* subsurface interstitial P under the Ni-terminated δ-Ni2Si(100) surface, axes b < a < c, 1.9 P atoms/nm², most stable site up to 2.15 Å deep: rev-vdW-DF2 (remark: this method missed its lab check on pure metals; a host atom moved far off its site) relative energy vs. surface P 0.96 eV